First-principles data

r2SCAN+rVV10 on rescaled PBEsol geometries predicts that the [010] step on the (100) surface of Rh in Fm-3m, no. 225 (unreconstructed, monatomic step, from vicinal (401), terrace width 7.5 Å) (remark: such dipoles came out smaller than the few measured ones) has a step dipole per period along the edge (positive values lower the work function) of 0.240 D.
LAK on r2SCAN geometries predicts that an O atom (bonded to 4 In; 3.48 Å from the defect) at interstitial H (charge -1; as a hydroxyl; nearest metals In at 2.6 Å, In at 2.6 Å, In at 2.6 Å, In at 2.7 Å and In at 3.4 Å) in amorphous In-Ga-Zn-O (In:Ga:Zn = 10:1:1) (remark: such values missed their lab check; a learned potential made the glass; it may ionize in a larger cell; metals trap two of the electrons, and in HSE06 such forms are almost never as stable as charge +1) has a ¹⁷O NMR quadrupolar coupling parameter C_Q of 2.12 MHz.
PBE0-D3(BJ) gives the gas-phase reaction ZrEt(OMe)3 → ZrEt(OMe)2 + OMe (remark: not checked against measurements) a reaction enthalpy for bond cleavage at 298 K of 467.0 kJ/mol and an entropy change of the reaction at 298 K and 1 bar of 165 J/(mol K).
HSE06 gives a C_i center in GaAs (charge 0, spin 1, about Cs symmetry, nucleus: Ga with 1 C at 1.97 Å and 3 As at 2.43 to 2.54 Å, 1.97 Å from the atom with the most spin, the lower in isotropic coupling's size of 2 such) a net unpaired spin inside the atomic Voronoi polyhedron of 0.021 electrons, a PAW-sphere s spin population of the atom of 0.009 electrons, a net p-electron spin within the atom's projector augmented-wave sphere of 0.002 electrons and a Nd↑ − Nd↓ in the atom's PAW sphere of 0.029 electrons.